Simulation summary

Task: estimate the optB88-vdW//rev-vdW-DF2 result for bond scission in NbBr5* yielding NbBr4* + Br* on Si-terminated NbSi2(10-12) after adsorption of an additional 13.7 Si atoms nm⁻² (1.53 nm² cell) (remark: the same calculation in rev-vdW-DF2 missed its lab check on clean surfaces' barriers; the layer has a lower arrangement that the search missed; the barrier may be too high, as the path starts above the reactants' lowest state; the surface itself rearranges).
Answer: energy of the transition state relative to the gas-phase reactant -1.49 eV

Task: estimate the DD-r2SCAN result for a Ni dopant on an Y site (NiY) in bixbyite yttrium oxide (on the Y site with 6 O neighbours at a mean 2.28 Å, net spin 1 μB at charge -2 and 0 μB at charge -3, in a metastable form at charge -3) (remark: it has rearranged away from the named sites; the host itself traps this carrier about as well).
Answer: transition level above valence band (-2/-3) 6.63 eV and transition level below conduction band (-2/-3) 0.19 eV

Q: What does PW6B95-D3(BJ)//ωB97X-D3(BJ) give for the gas-phase formation of WHCl5 and GeH3Cl from WCl6 and GeH4 via ligand exchange (remark: not checked against measurements)?
A: The reaction enthalpy at 298 K is 20.6 kJ/mol.

Q: What does DFT-LDA give for a single CuInP2S6-type layer of CuSbP2Se6 (relaxed from a polar start, dipole pointing up) (remark: not checked against measurements; another form is lower than the polar one)?
A: The lattice constant is 6.388 Å, the thickness between its outer atomic planes is 3.45 Å, the out-of-plane 2D polarization (positive upward) is 3.22 pC/m and the electrostatic potential step (vacuum above minus below) is 0.363 V.

Task: estimate the GGA-PBEsol result for the band of the symmetric C-H stretch of CH3 bonded to N (4 modes per cell) at the reacting site after the step Hf-O-H* + SiH(NMe2)3 → Hf-O-SiH(NMe2)2* + HNMe2 (earlier: HfCl4 binds at O-H and loses Cl as HCl, then H2O replaces the grafted group's Cl with OH, releasing HCl (three times)) on hydroxylated α-cristobalite SiO2(101) (single silanols, 4.9 OH/nm²) (1.6 nm² cell) (remark: the product may have lower forms).
Answer: mean length of the stretching bonds 1.108 Å

Task: estimate the ωB97M-V//r2SCAN+rVV10 result for the ligand transfer F* + SiCl4 → Cl* + SiFCl3, which hands Cl to a top Zr atom (originally bonded to 5 F and 3 O; already with 1 Cl in place of as many F) on fluorinated monoclinic ZrO2(-111), with 18.0 F per nm² (1.33 nm² cell) (remark: r2SCAN+rVV10 missed its lab check on barriers; a higher saddle may lie on the way; the starting surface has a lower form; the surface is metastable, as it has a lower form).
Answer: activation barrier (from the adsorbed state) 1.13 eV, transition-state energy (relative to the separated reactants) 0.63 eV and reverse barrier (from the adsorbed products) 0.52 eV

Q: What does HSE give for a Se dopant on an O site (SeO) in alpha-beryllium oxide (remark: the carriers may be the host's own; the host's gap may be too narrow)?
A: The transition level above valence band (0/-2) is 8.76 eV and the transition level below conduction band (0/-2) is 0.81 eV.

Task: estimate the HSE06 on r2SCAN geometries result for a Zn atom (bonded to 5 O; 3.21 Å from the defect) at an O vacancy holding two H (charge 0; as two H on metals; the missing O was bonded to 2 In and 1 Zn; nearest metals Zn at 1.9 Å, In at 2.2 Å, In at 2.4 Å, Zn at 3.2 Å and In at 3.4 Å) in a-InZnO (In:Zn = 5:1) (remark: such values missed their lab check; a learned potential made the glass; the structure isn't a minimum in HSE06).
Answer: quadrupole coupling C_Q of ⁶⁷Zn -11.5 MHz

Q: What does rev-vdW-DF2 on r2SCAN+rVV10 geometries give for one Kr atom in Si22C22O33H66 model of organosilicate glass (SiCOH) with a methyl-to-silicon ratio of 1 (remark: not checked against measurements; the glass is a bond-switching model)?
A: The solution energy at the lowest site (from the free gas, negative if bound, median over 5 cells) is -0.18 eV.

Task: estimate the r2SCAN on r2SCAN+rVV10 geometries result for the reaction Si-O + CH3OH → Si-OCH3 + H-O of one molecule with one Si-O bond in amorphous SiOC (9 at.% C, no H, modeled as Si42C10O64) (at one 1.67 Å bond picked as typical, with the attacked Si bonded to 3 O and 1 C, and the leaving O to 2 Si at an angle of 131° to the bond) (remark: not checked against measurements; the glass is a bond-switching model; other bonds change too).
Answer: energy of the molecule beside the bond before it reacts (relative to the free gas and the empty glass) -0.25 eV

Q: What does r2SCAN+rVV10//rev-vdW-DF2 give for *N2H4 + *F → *NH2NH + *HF on the mixed Hf/N-terminated HfN(100) surface (remark: the same calculation in rev-vdW-DF2 missed its lab check; freeing the products takes more than this barrier; a lower minimum lies just before the saddle; probably too high; no saddle, and the path may rise further; a reactant or product has no intact minimum)?
A: The energy of the proposed path's top above the separately adsorbed reactants is 1.51 eV.

Q: What does B3LYP-D4/C-PCM with 12 explicit outer waters give for [WCl5(H2O)]− in water (octahedral, triplet) (remark: a species may have a lower form)?
A: The mean bond length from W to Cl is 2.420 Å, the mean bond length from W to water is 2.040 Å, the number of hydrogen bonds donated to the outer waters is 2 and the number of hydrogen bonds accepted from the outer waters is 5.

Q: What does PBEsol + harmonic transition-state theory on rescaled RPBE geometries and vibrations give for diffusion of interstitial S in cobalt in P63/mmc (ferromagnetic, in the fastest direction, within the (001) plane) (remark: not checked against measurements; most of the impurity would be trapped at vacancies, so a measured diffusivity would be lower)?
A: The log10 of the diffusivity in m²/s (100 °C) is -13.7, the log10 of the diffusivity in m²/s (400 °C) is -10.4, the log10 of the diffusivity in m²/s (800 °C) is -8.9, the activation energy of diffusion (Arrhenius slope at 400 °C) is 0.55 eV and the log10 of the diffusion prefactor D0 in m²/s (400 °C) is -6.3.

Task: estimate the RPBE on r2SCAN geometries result for Fe migration by the vacancy mechanism in Ag in Fm-3m (on Ag's site, paired with a vacancy of Ag) (remark: not checked against measurements).
Answer: migration barrier (in all three dimensions) 0.67 eV, top of the highest hop in which the guest moves (above the lowest guest-vacancy pair) 0.67 eV and solute-vacancy binding energy (positive if they attract) 0.02 eV

Q: What does r2SCAN+rVV10 give for the band of the bend of OH bonded to Al (mixed with the Al-O stretch of OH bonded to Al; motion of the slab's own bonds; the higher in wavenumber of 2 such; one mode per cell) at the reacting site before the step O-H* + HfCl4 → O-HfCl3* + HCl on amorphous Al2O3 with 7.2 OH per nm² (1.1 nm² cell) (remark: not checked against measurements; one small patch, and a learned potential made the glass; other bonds also changed, which the equation doesn't show)?
A: The infrared intensity (per cell, field normal to the surface) is 2.7 km/mol.

Task: estimate the r²SCAN result for a Zn atom (bonded to 4 O; 3.34 Å from the defect) at an O vacancy with one H 3.6 Å away (charge -1; as H on metal; the missing O was bonded to 1 In, 2 Ga and 1 Zn; the metals nearest to the vacant site are Ga at 1.3 Å, In at 1.7 Å, Zn at 2.7 Å, Ga at 3.1 Å and Zn at 3.3 Å) in amorphous In-Ga-Zn oxide (In:Ga:Zn = 2:1:3) (remark: not checked against measurements; a learned potential made the glass; metals trap two of the electrons, and in HSE06 such forms are almost never as stable as charge +1; without the cell's charged background, about 0.2 eV higher per unit of positive charge; with the core hole its sign may differ).
Answer: initial-state Zn 1s binding-energy shift (relative to its element's mean in the defect-free film) -0.28 eV and initial-state Zn 1s binding-energy shift (relative to the same atom without the defect) -0.15 eV